DFT results

crystal; space group; case; theory; remark; result
theta-Al2O3(100) surface; -; 11.5-Å-thick slab; DFT (PBEsol); -; VBM depth below vacuum 6.98 eV
monoclinic BiBr3; C2/m, No. 12; -; r2SCAN+D3(BJ); -; "a-axis length 7.160 Å; b-axis lattice constant 12.40 Å; c lattice constant 6.853 Å"
Heusler LiPd2Ge; Fm-3m; neutral Li-on-Pd antisite, 32-atom cell; r2SCAN meta-GGA; -; "average outward breathing displacement of the defect's nearest neighbours 0.007 Å; maximum atomic displacement in the host lattice 0.042 Å"
tetragonal Ni2Sc2Sn(100) surface; P4/mbm, No. 127; 7.1-Å-thick slab; r2SCAN meta-GGA; doubtful: it includes the strain energy of another functional's geometry; surface energy γ 1.55 J m⁻²
orthorhombic CN2NbTi2(001) surface; Immm, No. 71; 18.3-Å-thick slab; DFT (PBEsol); -; surface energy γ 2.69 J m⁻²
orthorhombic Pb4S2SeSnTe2; Imm2, No. 44; -; DFT (PBE); -; volume per atom 30.7 Å3/atom
orthorhombic Ge2O6Ti; C222, No. 21; -; vdW-DF-cx; -; conduction-band effective mass 1.71 m0
tetragonal AsCaFe2P; I4mm, No. 107; -; PET-OMat-S (machine-learned potential); -; lowest zone-center optical phonon frequency (negative if imaginary) 173.0 cm⁻¹
tetragonal GaN2Sc; P4/mmm, No. 123; -; DFT (PBE); -; "a-axis length 3.115 Å; c lattice constant 4.439 Å; D_calc 5.499 g/cm3; average nearest-neighbor distance 2.203 Å; average distance from Ga to its 6 nearest neighbors 2.208 Å"
tetragonal B2CaH8; P42/m, No. 84; -; SCAN; -; "calculated widest DOS gap near the Fermi level E_F 5.609 eV; calculated energy gap between occupied and unoccupied states 5.609 eV"
rhombohedral CTiZr(11-20) surface; R3m, No. 160; 8.0-Å-thick slab; DFT-LDA; -; work function φ 3.19 eV
monoclinic HgO2Zn; C2, No. 5; -; DFT (PBEsol); -; volume per atom 14.4 Å3/atom
monoclinic NbO5Ta; P2/m, No. 10; phosphorus incorporated on the oxygen sublattice (P_O) (next to 2 Nb), 1 in every 20 substituted; DFT (PBE); -; "total magnetization of the cell 0.999 Bohr magnetons; maximum atom-resolved spin moment 0.332 Bohr magnetons"
cubic H2Ti; -; neutral missing titanium atom (V_Ti), supercell of 48 atoms; DFT-LDA; -; density of states within about 0.4 eV of the Fermi energy 0.412 states/eV per atom
rhombohedral AlInO6Y2; R3, No. 146; -; DFT (PBEsol); -; volume per atom 11.9 Å3/atom
tetragonal AlNaSi; P4/nmm, No. 129; neutral missing sodium atom (V_Na), supercell of 24 atoms; r2SCAN meta-GGA; -; "average outward breathing displacement of the defect's nearest neighbours -0.048 Å; maximum atomic displacement in the host lattice 0.118 Å"
rhombohedral AlLaO3; -; iron incorporated on the aluminum sublattice (Fe_Al), 1 in every 8 substituted; DFT (PBE); -; calculated energy gap between occupied and unoccupied states 0.976 eV
stishovite (SiO2); P42/mnm; Ag substituting for Si, 1 in 8; SevenNet-l3i5 (machine-learned potential); -; ΔE_sub 10.66 eV
trigonal CGeSi2(11-20) surface; P3m1, No. 156; 8.5-Å-thick slab; r2SCAN meta-GGA; doubtful: it includes the strain energy of another functional's geometry; surface energy γ 0.32 J m⁻²
TiSiC2; P3m1; (11-20) surface, 9.7 Å film; MS2; -; VBM depth below vacuum 4.27 eV
tetragonal GeO4Sn(100) surface; P-421m, No. 113; 6.9-Å-thick slab; DFT (PBEsol); -; electron affinity (EA) 6.24 eV
epsilon-Cu3Sn(100) surface; Pmmn, No. 59; 6.4-Å-thick slab; DFT (PBEsol); -; surface energy γ 1.10 J m⁻²
CNb2P MAX phase; -; neutral phosphorus antisite on the carbon site (P_C), vs. pure elements, 32 atoms/cell; DFT (PBEsol); -; E_f 1.01 eV
rhombohedral CdPbTe2; R-3m, No. 166; bromine incorporated on the tellurium sublattice (Br_Te), 1 in every 14 substituted; PET-OMat-S (machine-learned potential); -; ΔE_sub -0.97 eV